Formula & Symmetry & Case & Functional & Remark & Result \\
\hline
a-HfO$_2$ with OH coverage of 6.7 nm⁻² & - & surface O atom (bonded to 2 Hf, and to B of the adsorbate; 1.8 Å below the adsorbate-free surface's top heavy atom) beside intact adsorbed BF3, 0.84 nm⁻² coverage & r2SCAN on r2SCAN+rVV10 geometries & one small patch, and a learned potential made the glass; a bond of the surface opens & ground-state Bader charge of O -1.47 e; final-state partial charge on O from Bader analysis, including the charge of the core hole -0.85 e \\
hydroxylated α-Al2O3(0001), with 15.3 bridging OH per nm² & - & O atom (in a molecule with no bond to the surface; bonded to C; accepting 2 H bonds from O) of intact adsorbed acetic acid, coverage 0.73 per nm² & r2SCAN on r2SCAN+rVV10 geometries & - & ground-state Bader charge of O -1.24 e; final-state partial charge on O from Bader analysis, including the charge of the core hole -0.70 e; change in adsorbate Bader electron population from the ground state to the core-hole state (overestimates electron transfer) 0.10 \\
α-quartz SiO$_2$(0001) with a geminal silanol density of 9.7 nm⁻² & - & O atom (in CH2O; bonded to C, and to Si of the surface; accepting an H bond from O) of reacted HCHO (turned into CH3O2 (with OH from the slab, on Si)), 0.70 nm⁻² coverage & r2SCAN on r2SCAN+rVV10 geometries & other products may be lower & ground-state Bader charge of O -1.39 e; final-state partial charge on O from Bader analysis, including the charge of the core hole -0.79 e; change in adsorbate Bader electron population from the ground state to the core-hole state (overestimates electron transfer) 0.29 \\
hexagonal lanthanum(III) oxide & P-3m1 & titanium at the lanthanum position (TiLa), charge +1, atom: O with 5 La at 2.43 to 2.81 Å, 3.5 Å from the defect & r²SCAN & - & ground-state Bader charge of O -1.41 e; Bader charge difference Δq of O (defective minus pristine crystal) 0.03 e \\
bare Si(100) slab with p(2×2) dimer buckling & - & O atom (bonded to C; 4.1 Å above the adsorbate-free surface's top heavy atom) of intact adsorbed Mo(CO)6, 0.85 nm⁻² coverage & r2SCAN on r2SCAN+rVV10 geometries & at best metastable, as a reacted form is lower & ground-state Bader charge of O -1.13 e \\
bixbyite indium sesquioxide & - & fluorine-fluorine pair (F$_\text{i}$–F$_\text{O}$), net charge 0 e & r²SCAN & - & atoms-in-molecules (AIM) charge of one oxygen atom 4.0 Å from the defect's center -1.28 e; atoms-in-molecules (AIM) charge of one oxygen atom 5.1 Å from the defect's center -1.28 e; atoms-in-molecules (AIM) charge of one indium atom 5.3 Å from the defect's center 1.94 e \\
hafnium zirconate & Pc & fluorine-carbon pair (FO–CO), polar orthorhombic phase, Hf and Zr in alternate (001) planes, charge +1, on the O site with 2 Zr at 2.04 to 2.16 Å and 1 Hf at 2.13 Å and the O site with 2 Hf at 2.04 to 2.13 Å and 1 Zr at 2.17 Å & r²SCAN & - & atoms-in-molecules (AIM) charge of one oxygen atom 3.1 Å from the defect's center -1.33 e; atoms-in-molecules (AIM) charge of one oxygen atom 3.2 Å from the defect's center -1.33 e; atoms-in-molecules (AIM) charge of one oxygen atom 3.3 Å from the defect's center -1.32 e; atoms-in-molecules (AIM) charge of one hafnium atom 3.5 Å from the defect's center 2.57 e; atoms-in-molecules (AIM) charge of one hafnium atom 3.7 Å from the defect's center 2.65 e; 2-atom average of the O net atomic charge (Bader) at 3.8 Å from the defect center -1.33 e \\
clean Ru(0001) & - & O atom (in C4O4W; bonded to C; one of 2 alike) of the adsorbed product of the step W(CO)5* → W(CO)4* + CO* (earlier: W(CO)6 dissociates at its bond to CO), 0.99 nm⁻² coverage & r2SCAN on r2SCAN+rVV10 geometries & the product may have lower forms; a charge-transfer final state, so the main line may lie higher & final-state partial charge on O from Bader analysis, including the charge of the core hole -0.72 e; change in adsorbate Bader electron population from the ground state to the core-hole state (overestimates electron transfer) 0.92 \\